compound, case, functional, remark, initial-state In 1s binding energy relative to the average for indium in the defect-free film [eV], "In 1s BE shift (initial state only, same atom, defective minus pristine) [eV]"
non-crystalline In–Ga–Zn oxide with [In]:[Ga]:[Zn] = 3:2:1, "In atom (bonded to 6 O; 3.97 Å from the defect) at an O vacancy holding one H (charge -1; as H on metal; the missing O was bonded to 1 In, 1 Ga and 1 Zn; nearest metals In at 1.9 Å, Ga at 2.0 Å, Zn at 2.4 Å, In at 2.5 Å and Ga at 3.0 Å)", r²SCAN, "not checked against measurements; a learned potential made the glass; it may ionize in a larger cell; metals trap two of the electrons, and in HSE06 such forms are almost never as stable as charge +1; includes a lasting rearrangement of the glass; without the cell's charged background, about 0.2 eV higher per unit of positive charge; with the core hole its sign may differ", -0.14, 0.03
amorphous In-Zn oxide (In:Zn = 5:1), "In atom (neighbours O at 2.05, 2.08, 2.15, 2.43 and 2.45 Å; H at 1.90 Å; nearest metal In at 3.13 Å; 1.9 Å from the defect) at an O vacancy holding one H (charge +1; as H on metal; the missing O was bonded to 4 In; nearest metals In at 2.0 Å, In at 2.3 Å, In at 2.5 Å, In at 2.9 Å and Zn at 3.4 Å)", r²SCAN, "not checked against measurements; a learned potential made the glass; without the cell's charged background, about 0.2 eV higher per unit of positive charge; with the core hole its sign may differ", 0.09, 0.25
low-density a-InGaZnO4 (ρ = 4.75 g/cm³), "In atom (bonded to 5 O; to 6 O without the defect; 2.25 Å from the defect) at an O vacancy (charge +2; the missing O was bonded to 3 In and 1 Ga; nearest metals In at 2.0 Å, In at 2.2 Å, Ga at 2.4 Å, In at 2.8 Å and Zn at 3.6 Å)", r²SCAN, "not checked against measurements; a learned potential made the glass; includes a lasting rearrangement of the glass; without the cell's charged background, about 0.2 eV higher per unit of positive charge; with the core hole its sign may differ", 0.27, 0.47
non-crystalline In–Ga–Zn oxide with [In]:[Ga]:[Zn] = 2:1:3, "In atom (bonded to 6 O; to 5 O without the defect; 3.62 Å from the defect) at interstitial H (charge -1; as H on metal; nearest metals Zn at 1.7 Å, In at 1.9 Å, Zn at 2.9 Å, Zn at 3.4 Å and Ga at 3.5 Å)", r²SCAN, "not checked against measurements; a learned potential made the glass; usually not the lowest form at this charge; includes a lasting rearrangement of the glass; without the cell's charged background, about 0.2 eV higher per unit of positive charge; with the core hole its sign may differ", -0.02, -0.34
amorphous In-Ga oxide (In:Ga = 2:1), "In atom (bonded to 5 O; 3.33 Å from the defect) at an O vacancy holding one H (charge +1; as H on metal; the missing O was bonded to 2 In and 1 Ga; nearest metals Ga at 1.9 Å, In at 2.1 Å, In at 2.7 Å, In at 3.3 Å and In at 3.5 Å)", r²SCAN, "not checked against measurements; a learned potential made the glass; without the cell's charged background, about 0.2 eV higher per unit of positive charge; with the core hole its sign may differ", 0.01, 0.09
amorphous In2O3, "In atom (bonded to 6 O; 2.88 Å from the defect) at interstitial H (charge -1; as a hydroxyl; nearest metals In at 2.6 Å, In at 2.7 Å, In at 2.7 Å, In at 2.8 Å and In at 2.9 Å)", r²SCAN, "not checked against measurements; a learned potential made the glass; it may ionize in a larger cell; metals trap two of the electrons, and in HSE06 such forms are almost never as stable as charge +1; includes a lasting rearrangement of the glass; without the cell's charged background, about 0.2 eV higher per unit of positive charge; with the core hole its sign may differ", -0.28, -0.21
amorphous InZnO_x (In/Zn = 2/1), "In atom (bonded to 6 O; to 5 O without the defect; 3.68 Å from the defect) at interstitial H (charge -1; as H on metal; nearest metals In at 1.9 Å, In at 1.9 Å, In at 2.5 Å, In at 3.1 Å and In at 3.4 Å)", r²SCAN, "not checked against measurements; a learned potential made the glass; the structure isn't a minimum in HSE06; usually not the lowest form at this charge; includes a lasting rearrangement of the glass; without the cell's charged background, about 0.2 eV higher per unit of positive charge; with the core hole its sign may differ", -0.01, -0.05
non-crystalline In–Ga–Zn oxide with [In]:[Ga]:[Zn] = 3:1:1, "In atom (bonded to 6 O; 3.50 Å from the defect) at an O vacancy holding one H (charge +1; as H on metal; the missing O was bonded to 3 In and 1 Zn; nearest metals In at 2.1 Å, In at 2.2 Å, Zn at 2.6 Å, In at 2.7 Å and Zn at 2.9 Å)", r²SCAN, "not checked against measurements; a learned potential made the glass; without the cell's charged background, about 0.2 eV higher per unit of positive charge; with the core hole its sign may differ", -0.16, 0.06
non-crystalline In–Ga–Zn oxide with [In]:[Ga]:[Zn] = 4:1:1, "In atom (bonded to 6 O; 3.68 Å from the defect) at an O vacancy with one H 2.9 Å away (charge -1; as H on metal; the missing O was bonded to 3 In and 1 Zn; the metals nearest to the vacant site are In at 1.9 Å, In at 2.1 Å, Zn at 2.2 Å, In at 2.2 Å and In at 3.6 Å)", r²SCAN, "not checked against measurements; a learned potential made the glass; it may ionize in a larger cell; metals trap two of the electrons, and in HSE06 such forms are almost never as stable as charge +1; without the cell's charged background, about 0.2 eV higher per unit of positive charge; with the core hole its sign may differ", -0.10, 0.04
amorphous In-Ga oxide (In:Ga = 1:2), "In atom (bonded to 6 O; 3.82 Å from the defect) at an O vacancy holding two H (charge 0; as two H on metals; the missing O was bonded to 2 In and 1 Ga; nearest metals Ga at 1.9 Å, Ga at 2.7 Å, In at 2.9 Å, Ga at 3.2 Å and In at 3.3 Å)", r²SCAN, not checked against measurements; a learned potential made the glass; with the core hole its sign may differ, -0.41, -0.05
non-crystalline In–Ga–Zn oxide with [In]:[Ga]:[Zn] = 5:1:6, "In atom (bonded to 5 O; 2.30 Å from the defect) at an O vacancy holding one H (charge +1; as H on metal; the missing O was bonded to 1 In and 2 Zn; nearest metals Zn at 1.9 Å, Zn at 2.0 Å, In at 2.3 Å, Zn at 2.8 Å and Zn at 3.1 Å)", r²SCAN, "not checked against measurements; a learned potential made the glass; includes a lasting rearrangement of the glass; without the cell's charged background, about 0.2 eV higher per unit of positive charge; with the core hole its sign may differ", -0.09, 0.01
non-crystalline In–Ga–Zn oxide with [In]:[Ga]:[Zn] = 10:1:1, "In atom (bonded to 6 O; 2.53 Å from the defect) at an O vacancy (charge +2; the missing O was bonded to 2 In and 1 Ga; nearest metals Ga at 1.3 Å, In at 2.4 Å, In at 2.5 Å, Zn at 2.9 Å and In at 3.3 Å)", r²SCAN, "not checked against measurements; a learned potential made the glass; includes a lasting rearrangement of the glass; without the cell's charged background, about 0.2 eV higher per unit of positive charge; with the core hole its sign may differ", -0.41, -0.13
amorphous InGaO_x (In/Ga = 3/1), "In atom (bonded to 6 O; to 5 O without the defect; 2.76 Å from the defect) at interstitial H (charge -1; as a hydroxyl; nearest metals In at 2.5 Å, In at 2.5 Å, In at 2.8 Å, In at 3.0 Å and In at 3.3 Å)", r²SCAN, "not checked against measurements; a learned potential made the glass; it may ionize in a larger cell; metals trap two of the electrons, and in HSE06 such forms are almost never as stable as charge +1; includes a lasting rearrangement of the glass; without the cell's charged background, about 0.2 eV higher per unit of positive charge; with the core hole its sign may differ", -0.04, -0.16
amorphous In-Ga-Zn oxide (In:Ga:Zn = 5:1:3), "In atom (bonded to 6 O; 3.63 Å from the defect) at an O vacancy with one H 3.0 Å away (charge -1; as H on metal; the missing O was bonded to 1 Ga and 2 Zn; the metals nearest to the vacant site are Ga at 1.6 Å, Zn at 1.7 Å, Zn at 2.0 Å, Zn at 3.0 Å and Zn at 3.2 Å)", r²SCAN, "not checked against measurements; a learned potential made the glass; it may ionize in a larger cell; metals trap two of the electrons, and in HSE06 such forms are almost never as stable as charge +1; without the cell's charged background, about 0.2 eV higher per unit of positive charge; with the core hole its sign may differ", -0.18, -0.10
non-crystalline In–Ga–Zn oxide with [In]:[Ga]:[Zn] = 2:1:2, "In atom (bonded to 5 O; 3.65 Å from the defect) at an O vacancy (charge +2; the missing O was bonded to 2 In, 1 Ga and 1 Zn; nearest metals Ga at 1.6 Å, Zn at 2.1 Å, In at 2.6 Å, In at 2.8 Å and Zn at 3.4 Å)", r²SCAN, "not checked against measurements; a learned potential made the glass; without the cell's charged background, about 0.2 eV higher per unit of positive charge; with the core hole its sign may differ", -0.02, 0.22
non-crystalline In–Ga–Zn oxide with [In]:[Ga]:[Zn] = 4:2:3, "In atom (bonded to 6 O; 3.97 Å from the defect) at an O vacancy holding one H (charge -1; as H on metal; the missing O was bonded to 3 In and 1 Zn; nearest metals In at 2.0 Å, In at 2.0 Å, Zn at 2.3 Å, In at 2.7 Å and Zn at 3.2 Å)", r²SCAN, "not checked against measurements; a learned potential made the glass; it may ionize in a larger cell; metals trap two of the electrons, and in HSE06 such forms are almost never as stable as charge +1; without the cell's charged background, about 0.2 eV higher per unit of positive charge; with the core hole its sign may differ", -0.34, -0.08